{"formula": "a-InGaZnO4", "case": "In atom (with a share of the trapped electrons; neighbours O at 2.17, 2.18, 2.22 and 2.25 Å; nearest metal In at 2.94 Å; 3.19 Å from the defect) at interstitial H (charge -1; as a hydroxyl; nearest metals Zn at 2.2 Å, Ga at 2.2 Å, Ga at 2.6 Å, Zn at 2.8 Å and In at 3.1 Å)", "xc": "LAK on r²SCAN geometries", "remark": "such values missed their lab check, which had only other elements; a learned potential made the glass; metals trap two of the electrons, and in HSE06 such forms are almost never as stable as charge +1; includes a lasting rearrangement of the glass", "quadrupole coupling constant C_Q of ¹¹⁵In [MHz]": 244, "electric-field-gradient (EFG) asymmetry η": 0.47}